DFT results

r2SCAN+rVV10 gives tetragonal cadmium beryllium selenide Cd$_{4}$BeSe$_{5}$ [I$\bar{4}$] an n-type DOS effective mass of 0.13 mₑ, an effective density of states in the conduction band at 300 K of 1.2e+18 cm^-3, an energy separation between the two lowest conduction bands of 2.95 eV, an effective mass of holes of 0.81 mₑ, a DOS effective mass m*$_{DOS}$ (holes) of 2.0 mₑ and a N$_{v}$ at 300 K of 7.1e+19 cm^-3.
r2SCAN+rVV10 predicts that triclinic S$_{4}$I$_{2}$O$_{15}$ [P1] has an n-type DOS effective mass of 7.4 mₑ, an effective density of states in the conduction band at 300 K of 5.1e+20 cm^-3, an energy separation between the two lowest conduction bands of 0.34 eV, an effective mass of holes of 5.1 mₑ, a DOS effective mass m*$_{DOS}$ (holes) of 3.9 mₑ and a N$_{v}$ at 300 K of 1.9e+20 cm^-3.
DFT-r2SCAN gives tetragonal calcium mercury fluoride CaHg$_{4}$F$_{10}$ [I4/m] an n-type DOS effective mass of 0.40 mₑ, an effective density of states in the conduction band at 300 K of 6.3e+18 cm^-3, an energy separation between the two lowest conduction bands of 3.24 eV, an effective mass of holes of 9.8 mₑ, a DOS effective mass m*$_{DOS}$ (holes) of 13 mₑ and a N$_{v}$ at 300 K of 1.2e+21 cm^-3.
r2SCAN+rVV10 predicts that orthorhombic cesium rubidium palladium selenide CsRbPdSe$_{2}$ [Imm2] has an n-type DOS effective mass of 3.0 mₑ, an effective density of states in the conduction band at 300 K of 1.3e+20 cm^-3, an energy separation between the two lowest conduction bands of 2.27 eV, an effective mass of holes of 1.3 mₑ, a DOS effective mass m*$_{DOS}$ (holes) of 1.4 mₑ and a N$_{v}$ at 300 K of 4.4e+19 cm^-3.
r2SCAN+rVV10 predicts that tetragonal rubidium lithium uranium selenide RbLiU$_{2}$Se$_{5}$ [I4/mcm] has an n-type DOS effective mass of 3.5 mₑ, an effective density of states in the conduction band at 300 K of 1.7e+20 cm^-3, a gap to the next-higher conduction band in the same spin channel of 0.00 eV, an E$_{CBM}$(opposite spin) − E$_{CBM}$ of 0.76 eV, an effective mass of holes of 2.6 mₑ and a DOS effective mass m*$_{DOS}$ (holes) of 2.0 mₑ.
DFT-r2SCAN predicts that rhombohedral Pt$_{2}$In$_{14}$Ga$_{3}$O$_{8}$F$_{15}$ [R$\bar{3}$] has an n-type DOS effective mass of 1.3 mₑ, an effective density of states in the conduction band at 300 K of 3.7e+19 cm^-3, an energy separation between the two lowest conduction bands of 0.48 eV, an effective mass of holes of 7.3 mₑ, a DOS effective mass m*$_{DOS}$ (holes) of 13 mₑ and a N$_{v}$ at 300 K of 1.1e+21 cm^-3.
r2SCAN+U predicts that monoclinic NaCrAs$_{2}$O$_{7}$ [C2] has an n-type DOS effective mass of 3.6 mₑ, an effective density of states in the conduction band at 300 K of 1.7e+20 cm^-3, a gap to the next-higher conduction band in the same spin channel of 0.22 eV, an effective mass of holes of 11 mₑ, a DOS effective mass m*$_{DOS}$ (holes) of 15 mₑ and a N$_{v}$ at 300 K of 1.5e+21 cm^-3.
r2SCAN+rVV10 predicts that orthorhombic lithium indium chloride LiInCl$_{2}$ [Ima2] has an n-type DOS effective mass of 1.1 mₑ, an effective density of states in the conduction band at 300 K of 2.8e+19 cm^-3, an energy separation between the two lowest conduction bands of 1.38 eV, an effective mass of holes of 0.89 mₑ, a DOS effective mass m*$_{DOS}$ (holes) of 1.8 mₑ and a N$_{v}$ at 300 K of 5.9e+19 cm^-3.